With r2SCAN, we obtain for a neutral silver vacancy defect in Ag2SnSiTe4 [Fmm2, no. 42] (simulation box of 32 atoms) a mean outward shift of the defect site's first shell of neighbours of -0.167 Å and a largest shift of a host atom of 0.321 Å.
Calculations on a neutral carbon vacancy defect in zinc-blende SnC (simulation box of 32 atoms) with r2SCAN yield a mean outward shift of the defect site's first shell of neighbours of -0.069 Å and a largest shift of a host atom of 0.069 Å.
With r2SCAN, we obtain for a neutral silver-on-platinum antisite defect (next to 3 Ag and 9 Pt) in Pt3Ag [C2/m, no. 12] (simulation box of 36 atoms) a mean outward shift of the defect site's first shell of neighbours of 0.008 Å and a largest shift of a host atom of 0.029 Å.
Calculations on a neutral aluminum-on-hafnium antisite defect (site 1 of 2) in Hf4AlC2Te [P-6m2, no. 187] (simulation box of 32 atoms) with r2SCAN yield a mean outward shift of the defect site's first shell of neighbours of -0.041 Å and a largest shift of a host atom of 0.041 Å.
With r2SCAN, we obtain for a neutral Ta vacancy in TaV2Si6 [C222] (36-atom cell) a mean outward shift of the defect site's first shell of neighbours of -0.093 Å and a largest shift of a host atom of 0.164 Å.
With r2SCAN, we obtain for a neutral Pt-on-Ga antisite (site 2 of 3) in Ca2PtZn3Ga4 [P-4m2] (30-atom cell) a mean outward shift of the defect site's first shell of neighbours of -0.038 Å and a largest shift of a host atom of 0.121 Å.
Calculations on a neutral gallium vacancy defect (4-fold site) in Ca3Ga4Al2 [C2/m, no. 12] (simulation box of 27 atoms) with r2SCAN yield a mean outward shift of the defect site's first shell of neighbours of 0.138 Å and a largest shift of a host atom of 0.490 Å.
Calculations on a neutral germanium vacancy defect (4-fold site) in IrGe2 [C2/m, no. 12] (simulation box of 36 atoms) with r2SCAN yield a mean outward shift of the defect site's first shell of neighbours of 0.141 Å and a largest shift of a host atom of 0.251 Å.
With r2SCAN, we obtain for a neutral tungsten vacancy defect (8-fold site) in Ta3W2Mo [Pm, no. 6] (simulation box of 36 atoms) a mean outward shift of the defect site's first shell of neighbours of -0.059 Å and a largest shift of a host atom of 0.098 Å.
Calculations on a neutral nickel vacancy defect in Mg4RhNi [P4/mmm, no. 123] (simulation box of 24 atoms) with r2SCAN yield a mean outward shift of the defect site's first shell of neighbours of 0.001 Å and a largest shift of a host atom of 0.028 Å.
Calculations on a neutral strontium-on-magnesium antisite defect (site 2 of 3) in SrCa2Mg9 [R-3m, no. 166] (simulation box of 48 atoms) with r2SCAN yield a mean outward shift of the defect site's first shell of neighbours of 0.181 Å and a largest shift of a host atom of 0.213 Å.
Calculations on a neutral lanthanum vacancy defect in LaN2 [I4/mmm, no. 139] (simulation box of 24 atoms) with r2SCAN yield a mean outward shift of the defect site's first shell of neighbours of 0.035 Å and a largest shift of a host atom of 0.082 Å.
With r2SCAN, we obtain for a neutral aluminum vacancy defect in YScPt4Al2 [P-6m2, no. 187] (simulation box of 32 atoms) a mean outward shift of the defect site's first shell of neighbours of 0.004 Å and a largest shift of a host atom of 0.100 Å.
Calculations on a neutral silver-on-tellurium antisite defect (site 1 of 2) in La5AgTe8 [I-4, no. 82] (simulation box of 28 atoms) with r2SCAN yield a mean outward shift of the defect site's first shell of neighbours of -0.155 Å and a largest shift of a host atom of 1.333 Å.
Calculations on a neutral platinum vacancy defect (site 2 of 3) in Pt3PdNi7 [P1, no. 1] (simulation box of 33 atoms) with r2SCAN yield a mean outward shift of the defect site's first shell of neighbours of -0.061 Å and a largest shift of a host atom of 0.094 Å.
With r2SCAN, we obtain for a neutral scandium-on-gallium antisite defect (site 2 of 2) in Sc3Ga3Al2N8 [P-4, no. 81] (simulation box of 32 atoms) a mean outward shift of the defect site's first shell of neighbours of 0.089 Å and a largest shift of a host atom of 0.095 Å.
Calculations on a neutral Mg vacancy (6-fold site) in Mg5AuZn2 [Fmmm] (32-atom cell) with r2SCAN yield a mean outward shift of the defect site's first shell of neighbours of -0.536 Å and a largest shift of a host atom of 2.727 Å.
With r2SCAN, we obtain for a neutral oxygen vacancy defect (4-fold site) in Ni3O4 [Cmmm, no. 65] (simulation box of 28 atoms) (remark: doubtful) a mean outward shift of the defect site's first shell of neighbours of -0.037 Å and a largest shift of a host atom of 0.136 Å.
Calculations on a neutral arsenic vacancy defect (8-fold site) in KBe4As3 [P4/mmm, no. 123] (simulation box of 32 atoms) with r2SCAN yield a mean outward shift of the defect site's first shell of neighbours of -0.136 Å and a largest shift of a host atom of 0.166 Å.
With r2SCAN, we obtain for a neutral V vacancy in V2W3N5 [P-6m2] (40-atom cell) a mean outward shift of the defect site's first shell of neighbours of 0.070 Å and a largest shift of a host atom of 0.134 Å.
With r2SCAN, we obtain for a neutral nickel vacancy defect (site 2 of 2) in CsNiF3 [R3m, no. 160] (simulation box of 30 atoms) a mean outward shift of the defect site's first shell of neighbours of 0.289 Å and a largest shift of a host atom of 0.338 Å.
Calculations on a neutral silver-on-aluminum antisite defect in YAuAgAl [F-43m, no. 216] (simulation box of 32 atoms) with r2SCAN yield a mean outward shift of the defect site's first shell of neighbours of 0.069 Å and a largest shift of a host atom of 0.086 Å.
With r2SCAN, we obtain for a neutral oxygen vacancy defect (site 5 of 10) in Sc4HfTiO10 [Cm, no. 8] (simulation box of 48 atoms) a mean outward shift of the defect site's first shell of neighbours of 0.001 Å and a largest shift of a host atom of 0.105 Å.
Calculations on a neutral N vacancy (site 1 of 3) in LaCoN3 [C2/m] (30-atom cell) with r2SCAN yield a mean outward shift of the defect site's first shell of neighbours of 0.091 Å and a largest shift of a host atom of 0.283 Å.
With PBEsol, we obtain for a neutral phosphorus-on-manganese antisite defect in SrMnP [P4/nmm, no. 129] (simulation box of 24 atoms) (remark: doubtful) a mean outward shift of the defect site's first shell of neighbours of 0.275 Å and a largest shift of a host atom of 0.299 Å.
Calculations on a neutral tellurium vacancy defect in MoSeTe [P63mc, no. 186] (simulation box of 24 atoms) with r2SCAN+rVV10 yield a mean outward shift of the defect site's first shell of neighbours of -0.068 Å and a largest shift of a host atom of 0.082 Å.
With r2SCAN, we obtain for a neutral tin vacancy defect (site 4 of 4) in Au3Cu5Sn8 [P-3m1, no. 164] (simulation box of 48 atoms) a mean outward shift of the defect site's first shell of neighbours of -0.010 Å and a largest shift of a host atom of 0.076 Å.
Calculations on a neutral indium vacancy defect (site 2 of 2) in In2Al2P3As [P3m1, no. 156] (simulation box of 32 atoms) with r2SCAN yield a mean outward shift of the defect site's first shell of neighbours of -0.140 Å and a largest shift of a host atom of 0.229 Å.
With r2SCAN, we obtain for a neutral Ti vacancy (next to 2 C and 4 N) in Ti2NbC2N [I4mm] (30-atom cell) a mean outward shift of the defect site's first shell of neighbours of 0.111 Å and a largest shift of a host atom of 0.133 Å.
Calculations on a neutral palladium vacancy defect in Zr3PdZn2 [P4/mmm, no. 123] (simulation box of 24 atoms) with r2SCAN yield a mean outward shift of the defect site's first shell of neighbours of -0.057 Å and a largest shift of a host atom of 0.057 Å.
Calculations on a neutral aluminum vacancy defect (next to 1 P and 3 Sb) in Al5PSb4 [I-4, no. 82] (simulation box of 40 atoms) with r2SCAN yield a mean outward shift of the defect site's first shell of neighbours of -0.214 Å and a largest shift of a host atom of 0.428 Å.
Calculations on a neutral W-on-Rh antisite (next to 12 Rh) in WRh7 [Fm-3m] (32-atom cell) with r2SCAN yield a mean outward shift of the defect site's first shell of neighbours of -0.017 Å and a largest shift of a host atom of 0.017 Å.